According to DD-PBE0 on HSE06 geometries, a vacancy of Al in theta-Al2O3 (C2/m) (charge -1, spin 1, on the Al site with 4 O at a mean 1.77 Å, about C2h symmetry, nucleus: Al with 6 O at 1.85 to 2.02 Å, 1.89 Å from the atom with the most spin, mean of 4 alike) has a ²⁷Al nuclear quadrupole coupling constant (NQCC) of 3.45 MHz and an integrated spin magnetization in the atom's Voronoi volume of -0.005 electrons.
At the r²SCAN level, an O atom (bonded to 2 In and 1 Zn; 2.83 Å from the defect) at interstitial H (charge -1; as H on metal; nearest metals In at 1.8 Å, Zn at 2.0 Å, Zn at 2.4 Å, Zn at 2.5 Å and In at 3.2 Å) in amorphous InGaZnO4 with a low mass density of 5.24 g cm⁻³ (remark: such values missed their lab check; a learned potential made the glass; usually not the lowest form at this charge) shows a C_Q(¹⁷O) of 4.61 MHz and a quadrupole asymmetry parameter η of 0.80.
At the transition-state theory on RPBE//r2SCAN+rVV10 level, the etch step (*O)2Si(OH)2 + H2O(g) → (*O)Si(OH)3 + *OH (H2O breaking the Si-O back bond; once the site has reacted with 1 H2O) on amorphous SiO2 with 4.1 OH per nm² (at the Si that starts bonded to O at 1.62, O at 1.63, O at 1.63 and O at 1.64 Å, whose 1.63 Å bond breaks, 1.45 nm² cell) (remark: r2SCAN+rVV10 missed its lab check on barriers; a higher saddle may lie on the way; one patch of a glass that a learned potential made; one site of one small amorphous model; the surface is metastable, as it has a lower form) shows a log10 of the rate of passage through the TS in s⁻¹ per free site from the gas-phase reactant at 1 Torr and 250 °C of -11.4, a log10 of the rate of passage through the TS in s⁻¹ per free site from the gas-phase reactant at 1 Torr and 600 °C of -6.1, a log10 of the rate constant in s⁻¹ for passage from the adsorbed state through the TS at 25 °C of -15.4, a log10 of the rate constant in s⁻¹ for passage from the adsorbed state through the TS at 250 °C of -3.5 and a log10 of the rate constant in s⁻¹ for passage from the adsorbed state through the TS at 600 °C of 2.9.
At the RPBE ΔSCF on r2SCAN+rVV10 geometries level, a C atom (bonded to 2 H and C, and to 2 Ru of the surface) of intact adsorbed C2H4 on bare RuAl (110) substrate (coverage 1.00 per nm²) (remark: not checked against measurements) shows a binding-energy shift ΔEB of the C 1s level from that of C bound to 2 H and one C in gaseous C2H4 after addition of the adsorbate-free surface's work function φ of -1.74 eV.
According to ωB97M-V/SMD//B3LYP-D4 with no outer waters, the aqueous conversion of [Ni(C6H12NO4)(H2O)2]⁺ (octahedral, triplet, ligand bound by 2 alcohol OH, 1 amine N and 1 carboxyl O, protonated at coordinated alcohol O ×2) to [Ni(C6H12NO4)(H2O)3]⁺ (octahedral, triplet, ligand bound by 1 alcohol OH, 1 amine N and 1 carboxyl O, protonated at alcohol O and coordinated alcohol O) (balanced by liquid water; ligand, in any protonation state: bicinate) (remark: not checked against measurements) has a change in standard Gibbs free energy at 25 °C of 11.0 kJ mol⁻¹.
According to transition-state theory on HSE06-D3(BJ)//r2SCAN+rVV10, bis(cyclopentadienyl)dimethylhafnium adsorbed on a full inhibitor layer of (dimethylamino)trimethylsilane (bound by SiMe3(NMe2) + H* → SiC3H9* + C2H7N; 2.5 per nm²) on amorphous HfO2 with 6.7 OH per nm² (1.19 nm² cell, gas at 10 Pa) (remark: not checked against measurements; one patch of a glass that a learned potential made; with estimated vibrations) has a log10 of the equilibrium fractional coverage of the molecular (non-dissociated) precursor state at 250 °C, ignoring its reactions of -6.4.
According to RPBE//rev-vdW-DF2, the reaction cyclo[C(CC)CCC(CH)CHCH]* → cyclo[C(C)CCC(CC)CHCH]* + H* on Ru(10-15) has a barrier height from the adsorbed reactant to the transition state of 0.90 eV.
At the HSE level, near-interface oxygen vacancy in a-HfO2/a-In2O3 (1.0 Å into the amorphous HfO2 from interface 1, total charge 0, reaction: the O vacancy + H2 → 2 H on its cations) (remark: one path at one site in one model; an end point may not be fully relaxed; may include a change elsewhere in the stack; not checked against measurements) shows a FS energy referenced to the separated reactants, neutral site and gas-phase H2 of -0.23 eV.
At the rev-vdW-DF2 level, the bond scission of adsorbed SiH3Cl that gives SiH2Cl* and H* on tungsten (110) (remark: it probably has a faster way to split) shows a Si–H distance in the transition state, breaking bond of 1.92 Å, an imaginary frequency of the transition state (magnitude, rigid slab) of 346 cm-1, a Q_ads^TS (Bader, net) of -0.74 e and an E_ZPE(TS) − E_ZPE(IS) of -0.03 eV.
According to r²SCAN, an O atom (bonded to 4 In; to 3 In without the defect; 3.24 Å from the defect) at interstitial H (charge -1; as H on metal; nearest metals In at 1.9 Å, In at 1.9 Å, In at 2.7 Å, In at 2.7 Å and In at 3.4 Å) in a-In2O3 (remark: such values missed their lab check; a learned potential made the glass; usually not the lowest form at this charge; includes a lasting rearrangement of the glass) has a C_Q(¹⁷O) of -2.19 MHz and a quadrupole asymmetry parameter η of 0.83.
According to transition-state theory with Eckart tunneling on ωB97M-V//ωB97X-D3(BJ), the gas-phase protolysis Pt(acac)2 + N2H4 → Pt(NH2NH)(acac) + Hacac (Hacac: acetylacetone (enol), acac: acetylacetonate) (remark: this method missed its lab check on rates) has a decadic logarithm of the reaction rate constant in cm³ per molecule per second at 100 °C in the high-pressure limit of -24.9, a decadic logarithm of the reaction rate constant in cm³ per molecule per second at 200 °C in the high-pressure limit of -22.6, a decadic logarithm of the reaction rate constant in cm³ per molecule per second at 300 °C in the high-pressure limit of -21.1 and a decadic logarithm of the reaction rate constant in cm³ per molecule per second at 400 °C in the high-pressure limit of -20.0.
According to PBE0-D3(BJ), gaseous RuHI2 has a d(Ru-H), centre to ligand of 1.555 Å, a d(Ru-I), centre to ligand of 2.527 Å, an intrinsic atomic orbital partial charge on the central ruthenium of 0.60 e and a q(Ru) of the central atom from Bader analysis of 0.66 e.
At the LAK on r2SCAN geometries level, an O atom (bonded to 2 In and 2 Ga; 3.79 Å from the defect) at interstitial H (charge -1; as a hydroxyl; nearest metals Ga at 2.4 Å, Ga at 2.5 Å, Ga at 2.9 Å, In at 3.1 Å and Ga at 3.3 Å) in non-crystalline In–Ga–Zn oxide with [In]:[Ga]:[Zn] = 1:4:1 (remark: such values missed their lab check; a learned potential made the glass; metals trap two of the electrons, and in HSE06 such forms are almost never as stable as charge +1) shows a C_Q(¹⁷O) of -2.05 MHz.
At the HSE06 on r2SCAN geometries level, a Zn atom (neighbours O at 1.88, 1.90 and 1.90 Å; nearest metal Zn at 2.83 Å; 2.55 Å from the defect) at an O vacancy (charge +2; the missing O was bonded to 3 In and 1 Zn; nearest metals In at 2.3 Å, Zn at 2.5 Å, In at 2.7 Å, In at 3.2 Å and In at 3.3 Å) in amorphous In-Zn oxide (In:Zn = 1:2) (remark: such values missed their lab check; a learned potential made the glass) shows a zinc-67 quadrupolar coupling C_Q of 56.2 MHz and a quadrupole asymmetry parameter η of 0.19.
At the r2SCAN+rVV10//rev-vdW-DF2 level, the reaction MoOCl* → MoO* + Cl* on Si-terminated tetragonal MoSi2(112) (remark: this method puts whole depositions too far uphill) shows an energy change of the surface reaction, each species adsorbed on its own of 0.14 eV.
At the PBE0-D3(BJ)//ωB97X-D3(BJ) level, the gas-phase dissociation Hf(NEt2)3 → Hf(NEt2)2 + NEt2 (remark: not checked against measurements) shows a bond strength (BDE, 0 K) of 3.95 eV.
At the PBE0-D3(BJ)/SMD//B3LYP-D4 level, the reaction in water in which H2O2 oxidizes the Si–H bond of Si(SiH3)2F–H (a molecular model of silicon) (3 further explicit waters, etchant at 1 mol/L, multistep oxidation) (remark: this method missed its lab check) shows a Gibbs free energy of activation ΔG‡ at 25 °C for the greatest climb from the reactants or any previously reached minimum of 93.0 kJ mol⁻¹ and a log10 of the reaction rate per bond in 1/s from the Eyring equation at 25 °C with 1 M etchant of -3.5.
At the RPBE//rev-vdW-DF2 level, the reaction Al(CH3CH(CH2)CH3)2(Cp)* → Al(CH3CH(CH2)CH3)2* + (Cp)* on Al-terminated θ-CuAl2(001) (remark: an earlier saddle may be higher; no saddle was found on the path; the top lies below the separated reactants or products) shows an E_max(proposed path) − E(gas-phase reactant) of 0.44 eV.
At the ωB97M-V//ωB97X-D3(BJ) level, the gas-phase dissociative ionization e⁻ + MoCpMe(CO)3 → MoMe(CO)3⁺ + Cp + 2 e⁻ (remark: not checked against measurements) shows a thermochemical threshold at 0 K of 11.35 eV.
At the GGA-PBEsol level, the anatase polymorph of TiO2 doped substitutionally with 1 Sc (for Ti) and interstitially with 1 Li per 8 formula units (lowest arrangement found, stress-free, space group P1) (remark: not checked against measurements; functionals give different space groups) shows a lowest zone-centre optical mode frequency (25-atom cell, LO–TO splitting neglected) of 61 cm-1 and a highest zone-centre optical phonon frequency in the 25-atom cell without LO-TO splitting of 796 cm-1.
According to r²SCAN, Pt substituting for Ti at the cation-centred (111) coherent twin boundary in TiN (Fm-3m) has a Bader charge of Pt at the site nearest the fault plane of 0.49 e, a nearest-neighbor distance of Pt on the site nearest the fault plane of 2.066 Å, a net atomic charge of Pt from Bader analysis, far from the fault of 0.14 e, a nearest-neighbor distance of Pt far from the fault of 1.93 Å and a relaxation volume far from the fault of 6.9 Å3.
According to optB88-vdW//PBE0-D3(BJ), the gas-phase reaction Al(N(CH3)2)Cl2 → AlHCl2 + CH3NCH2 (remark: not checked against measurements) has a ΔrH(298 K) of 171.0 kJ mol⁻¹.
According to r2SCAN+rVV10, Pt(111) under 3% of biaxial compression (remark: the program warned about an electronic state) has a work function of 5.9 eV.
According to rev-vdW-DF2, the reaction CHC* → CH* + C* on Rh(211) has a dTS(C–C) of the breaking bond of 1.91 Å, an imaginary frequency of the transition state (magnitude, rigid slab) of 592 cm-1, a Q_ads^TS (Bader, net) of -0.65 e and an E_ZPE(TS) − E_ZPE(IS) of -0.07 eV.